{"compound": "triclinic Ba(NH₃)₂Se₂", "space_group": "P1̄, triclinic", "method": "r²SCAN+rVV10 shifted to the HSE06 gap", "zero-frequency electronic refractive index": 1.99, "high-frequency dielectric constant": 3.95, "RI at 589 nm": 2.06, "Δn(λ → ∞)": 0.211, "birefringence value (Δn) at λ = 589 nm": 0.237, "direct absorption onset at α = 1 μm⁻¹ [eV]": 2.79}
{"compound": "Cs2OsO2F4", "space_group": "I4/mmm", "method": "r²SCAN shifted to the HSE06 gap", "zero-frequency electronic refractive index": 1.68, "high-frequency dielectric constant": 2.81, "RI at 589 nm": 1.71, "Δn(λ → ∞)": 0.367, "birefringence value (Δn) at λ = 589 nm": 0.416, "Vd": 29}
{"compound": "Rb3V2Cl2F5", "space_group": "I4/mmm", "method": "r²SCAN+U shifted to the HSE06 gap", "zero-frequency electronic refractive index": 1.59, "high-frequency dielectric constant": 2.54, "RI at 589 nm": 1.61, "Δn(λ → ∞)": 0.034, "birefringence value (Δn) at λ = 589 nm": 0.037, "Vd": 61}
{"compound": "cubic Rb₂LiLaCl₆", "space_group": "Fm3̄m, cubic", "method": "r²SCAN+rVV10 shifted to the HSE06 gap", "zero-frequency electronic refractive index": 1.67, "high-frequency dielectric constant": 2.78, "RI at 589 nm": 1.69, "Vd": 44, "direct absorption onset at α = 1 μm⁻¹ [eV]": 6.49, "calculated absorption threshold measured from the band-gap energy [eV]": 0.11}
{"compound": "trigonal Tl₆Si₂O₇", "space_group": "P3̄, trigonal", "method": "r²SCAN shifted to the HSE06 gap", "zero-frequency electronic refractive index": 2.12, "high-frequency dielectric constant": 4.51, "RI at 589 nm": 2.26, "Δn(λ → ∞)": 0.005, "birefringence value (Δn) at λ = 589 nm": 0.010, "direct absorption onset at α = 1 μm⁻¹ [eV]": 3.00}
{"compound": "monoclinic KLi₃Cu₄F₁₂", "space_group": "C2/m, monoclinic", "method": "r²SCAN shifted to the HSE06 gap", "zero-frequency electronic refractive index": 1.55, "high-frequency dielectric constant": 2.40, "RI at 589 nm": 1.57, "Δn(λ → ∞)": 0.060, "birefringence value (Δn) at λ = 589 nm": 0.072, "Vd": 31}
{"compound": "orthorhombic Sr₂YBiCu₂O₇", "space_group": "Ima2, orthorhombic", "method": "r²SCAN shifted to the HSE06 gap", "zero-frequency electronic refractive index": 2.37, "high-frequency dielectric constant": 5.59, "RI at 589 nm": 2.76, "Δn(λ → ∞)": 0.234, "birefringence value (Δn) at λ = 589 nm": 0.368, "direct absorption onset at α = 1 μm⁻¹ [eV]": 2.19}
{"compound": "orthorhombic Lu₂Mo₃O₁₂", "space_group": "Pbcn, orthorhombic", "method": "r²SCAN shifted to the HSE06 gap", "zero-frequency electronic refractive index": 1.79, "high-frequency dielectric constant": 3.22, "RI at 589 nm": 1.83, "Δn(λ → ∞)": 0.008, "birefringence value (Δn) at λ = 589 nm": 0.008, "Vd": 29}
{"compound": "trigonal BiMnSbO₆", "space_group": "P3̄1c, trigonal", "method": "r²SCAN+U shifted to the HSE06 gap", "zero-frequency electronic refractive index": 2.35, "high-frequency dielectric constant": 5.52, "RI at 589 nm": 2.51, "Δn(λ → ∞)": 0.038, "birefringence value (Δn) at λ = 589 nm": 0.033, "direct absorption onset at α = 1 μm⁻¹ [eV]": 2.75}
{"compound": "K2PmTbSe4", "space_group": "P2/m", "method": "r²SCAN+rVV10 shifted to the HSE06 gap", "zero-frequency electronic refractive index": 2.30, "high-frequency dielectric constant": 5.27, "RI at 589 nm": 2.45, "Δn(λ → ∞)": 0.135, "birefringence value (Δn) at λ = 589 nm": 0.189, "direct absorption onset at α = 1 μm⁻¹ [eV]": 3.30}
{"compound": "monoclinic Cs₂Sr₃Br₈", "space_group": "C2/m, monoclinic", "method": "r²SCAN+rVV10 shifted to the HSE06 gap", "zero-frequency electronic refractive index": 1.62, "high-frequency dielectric constant": 2.64, "RI at 589 nm": 1.65, "Δn(λ → ∞)": 0.005, "birefringence value (Δn) at λ = 589 nm": 0.006, "Vd": 37}
{"compound": "SrCa4Te5", "space_group": "I4/mmm", "method": "r²SCAN shifted to the HSE06 gap with spin–orbit coupling", "zero-frequency electronic refractive index": 2.41, "high-frequency dielectric constant": 5.82, "RI at 589 nm": 2.60, "Δn(λ → ∞)": 0.002, "birefringence value (Δn) at λ = 589 nm": 0.002, "direct absorption onset at α = 1 μm⁻¹ [eV]": 3.05}